gaseous HfH3⁺, singlet, cation of: hafnium trihydride
functional: ωB97X-D3(BJ)
hafnium–hydrogen distance (centre to ligand): 1.787 Å
H–Hf–H angle: 104 degrees

gaseous HfH, name: hafnium monohydride
functional: ωB97X-D3(BJ)
hafnium–hydrogen distance: 1.844 Å